Computed values

crystal  theory  remark  adsorption energy at the step's foot, from the free atom (negative if bound) [eV]
single Pd atom adsorbed at the B step edge (triangular microfacet) of Pt(111)  DFT-PBEsol  the same calculation in r2SCAN+rVV10 missed its lab check on metal adatoms  -4.272